| Formula | Case | Method | Remark | Result |
|---|---|---|---|---|
| α-cristobalite SiO2(101) with 4.9 F per nm² | etch step (*O)2SiF2 + ClF3(g) → (*O)SiF3 + *OClF2 (ClF3 breaking the Si-O back bond; once the site has reacted with 1 HF), 1.63 nm² cell | RPBE//r2SCAN+rVV10 | r2SCAN+rVV10 missed its lab check on barriers; a lower path may exist | activation barrier (from the adsorbed state) 1.30 eV; transition-state energy (relative to the separated reactants) 1.41 eV; overall barrier (largest rise from any state to a later one) 1.41 eV |
| (100) silicon with a 2×1 dimer reconstruction and every dimer atom singly F-terminated | etch step (*Si)2(*SiF)SiF + HF(g) → (*Si)(*SiF)SiF2 + *SiH (HF breaking the Si-Si back bond; doped with As; As in place of a subsurface Si, two bonds from the site), A_cell = 1.18 nm² | HSE06-D3(BJ)//r2SCAN+rVV10 | r2SCAN+rVV10 missed its lab check on barriers; a state is metallic, and so sensitive to the k-mesh; for very heavy doping, and the dopant's effect is uncertain by about 0.1 eV; its electronic state is in doubt | activation barrier (from the adsorbed state) 1.76 eV; transition-state energy (relative to the separated reactants) 1.42 eV; reverse barrier 1.93 eV |